r2SCAN+D3(BJ) gives CdSnO₂ (space group P4/nmm) (at 1.5 GPa) a change in volume of -3.368 %.

PBEsol predicts that BeCdNCl (space group P3m1) (at 20 GPa) has a change in volume of -20.78 %.

vdW-DF-cx gives SnZnO2 (space group P4mm) a hole mass (harmonic mean over directions) of 1.033 m_e.

r2SCAN+rVV10 gives HfSi₂C₂Sn (space group Imm2) a computed band gap of 0.00 eV.

r²SCAN predicts that LaAu (space group Cmcm) (+2.25% shear strain between [100] and [001]) has a density of states within about 0.2 eV of the Fermi level of 0.671 states/eV per atom, a mean Fermi velocity of 4.765 10⁵ m/s, an energy relative to the unstrained cell of 1.012 meV/atom and a shear stress of 0.569 GPa.

vdW-DF-cx predicts that P-aurous bromide (-1.5% uniaxial strain along [100]) has a computed smallest direct gap of 1.442 eV.

PBEsol predicts that In5Sn (space group C2/m) (-1.5% biaxial strain in the (010) plane) has a lattice constant a of 16.45 Å, a lattice constant b of 3.500 Å, a lattice constant c of 5.499 Å, a density of 7.500 g/cm³, a mean distance to the nearest neighbour of 3.247 Å and a shortest distance from In to its first shell of neighbours of 3.241 Å.

PBE+D3(BJ) gives ordered Hf₀.₅Zr₀.₅TaS₄ (space group P2/m) (-2% uniaxial strain along [010]) a volume of 19.6 Å³ per atom.

PBEsol predicts that KLaAsCl (space group R3m) has a density of 3.849 g/cm³, a mean distance to the nearest neighbour of 3.050 Å, a lattice constant a of 4.406 Å, a lattice constant c of 22.21 Å and a mean distance from the K site to its 6 nearest neighbours of 3.301 Å.

MACE-MPA-0+D3(BJ) (machine-learned potential) gives Mg₄TiSiO₈ (space group F4̄3m) a longitudinal speed of sound in a polycrystal of 9.111 km/s, a transverse speed of sound in a polycrystal of 5.162 km/s and an elastic Debye temperature of 791.1 K.

PBEsol predicts that TiNiGe₂Si₂ (space group C2) has a lattice constant a of 4.897 Å, a lattice constant b of 8.049 Å, a lattice constant c of 4.927 Å, a density of 6.036 g/cm³, a mean distance to the nearest neighbour of 2.522 Å and a β of the conventional cell of 119.2 °.

HSEsol predicts that ordered Ti₀.₅Zr₀.₅Se₂ (space group R3̄m) (at 10 GPa) has a computed band gap of 0.00 eV.